Computed values

When a complex of a boron atom occupying a carbon lattice site and a vanadium atom occupying a silicon lattice site in 4H-silicon carbide (4H polytype, charge 0, on the C site with 4 Si at 1.89 Å and the Si site with 4 C at 1.88 to 1.89 Å, atom: V with 1 B at 1.94 Å and 3 C at 1.94 Å, part of the defect) is calculated with r²SCAN ΔSCF (remark: such values missed their lab check, which had only other elements), the V 2p CLS vs. substitutional vanadium (V) on the Si site in charge state +1 is -1.13 eV, the initial-state contribution to the V 2p core-level shift relative to vanadium (V, not a vacancy) substituting for Si at charge +1 is -1.16 eV and the final-state (screening) contribution to the V 2p core-level shift relative to substitutional vanadium (V, not a vacancy) on the Si site at charge +1 is 0.03 eV.